Calculated properties

| Formula | Space group | System | Functional | Remark | Result |
|---|---|---|---|---|---|
| zeta-V4C3(11-20) | - | 5.8-Å-thick slab | N12 | - | workfunction 3.59 eV |
| In3Al2AsSb4 | C2 | neutral antimony-site vacancy (next to 2 Al and 2 In), 30-atom simulation cell, with respect to the elemental phases | DFT (LDA) | doubtful: it includes the strain energy of another functional's geometry | energy of formation 3.20 eV |
| In2Al2N3P | Pm | carbon at the nitrogen position (site 1 of 3), on 1 of 12 sublattice sites | DFT-PBEsol | - | substitution energy E_sub 2.00 eV |
| Co4Pd8NiPt3 | R3m | - | EAM (force field) | - | isotropic shear modulus μ (Hill approximation) 63.15 GPa; Hill-averaged Young's modulus 172.4 GPa; second-order elastic constant C11 323.9 GPa; second-order elastic constant C12 175.0 GPa; second-order elastic constant C13 152.4 GPa; second-order elastic constant C33 314.5 GPa |
| TaFe4Rh | F-43m | nickel at the iron position, on 1 of 16 sublattice sites | hybrid DFT (HSE06) | doubtful: it includes the strain energy of another functional's geometry | substitution energy E_sub -0.46 eV |
| FeCo6Ni2 | Immm | - | DFT-PBEsol | - | E_f 0.02 eV/atom |
| Ti5Al11 | P4mm | neutral titanium antisite on the aluminum site (site 1 of 7), 32-atom supercell, Ti-rich conditions | DFT-PBEsol | - | energy of formation -0.17 eV |
| La2Pt3Sn | P6_3/mmc | antimony at the tin position, on 1 of 6 sublattice sites | WC | - | density of electronic states g(E) within roughly 0.4 eV on either side of the Fermi level 0.688 states/eV per atom |
| LaCoN3(010) | C2/m | 6.0-Å-thick slab | hybrid DFT (HSE06) | - | calculated bandgap 0.80 eV |
| PtAu2(10-11) | P-3m1 | 11.6-Å-thick slab | DFT-PBEsol | - | workfunction 5.40 eV |
| Ca2In8Sn | Cmmm | Pb substituting for In (site 3 of 3), 1 in 24 | DFT (r2SCAN) | - | density of electronic states g(E) within roughly 0.4 eV on either side of the Fermi level 0.468 states/eV per atom |
| Rb2CuVS4(010) | Fddd | 13.2-Å-thick slab | MACE-MPA-0 (machine-learned potential) | - | surface energy 0.23 J/m^2 |
| AgCuIn2Bi2 | F222 | neutral bismuth antisite on the silver site, 36 atoms per supercell | r2SCAN+rVV10 | - | density of electronic states g(E) within roughly 0.4 eV on either side of the Fermi level 0.361 states/eV per atom |
| CuZn2GaTe4 | I-42m | bismuth at the tellurium position, on 1 of 16 sublattice sites | OFR2 | doubtful: it includes the strain energy of another functional's geometry | substitution energy E_sub 1.52 eV |
| Sb2Se2Te | R-3m | Br substituting for Te, 1 in 7 | r2SCAN+D4 | - | substitution energy E_sub -0.47 eV |
| Mo2NiAl9 | P1 | neutral Al vacancy (site 4 of 5), 36-atom cell, from the pure elements | r2SCAN+rVV10 | doubtful: it includes the strain energy of another functional's geometry | energy of formation 1.89 eV |
| anti-CdCl2-type Cs2O | R-3m | neutral lithium interstitial, 36 atoms per supercell | DFT-PBEsol | doubtful | total magnetization of the cell 0.000 μB; maximum site-projected spin moment 0.000 μB |
| Cd2Zn3STe4 | R3m | (11-20) surface, 8.6 Å film | r2SCAN+rVV10 | - | ionization energy 5.63 eV |
| MgAl2O4 spinel | Fd-3m | molybdenum at the magnesium position, on 1 of 8 sublattice sites | DFT (LDA) | doubtful: the run may have ended in a false, metastable or unconverged electronic or spin state | total magnetization of the cell 0.000 μB; maximum site-projected spin moment 0.000 μB |
| Ag2GeS3 | Cm | rhodium at the germanium position, on 1 of 6 sublattice sites | DFT (r2SCAN) | - | calculated E_LUMO − E_HOMO 0.000 eV |
| BaNi2Si | P63/mmc | - | hybrid DFT (HSE06) | - | calculated bandgap 0.00 eV |
| RbMnVBr6(11-20) | P312 | 6.7-Å-thick slab | vdW-DF-cx | - | conduction band minimum below the vacuum level 5.17 eV |
| VS | P-6m2 | neutral boron interstitial, 36 atoms per supercell | rVV10 | - | density of electronic states g(E) within roughly 0.4 eV on either side of the Fermi level 0.744 states/eV per atom |
| sodalite-type Cd4Al6O12Te | - | neutral cadmium-site vacancy, 46-atom simulation cell, with respect to the elemental phases | r2SCAN+rVV10 | doubtful | energy of formation 6.08 eV |